First-principles data

Formula	Symmetry	Functional	Minimum optical phonon frequency ω_min at the Γ point (imaginary modes negative) [cm⁻¹]
cubic PdNiSi	F-43m, cubic	GGA-PBE	205.1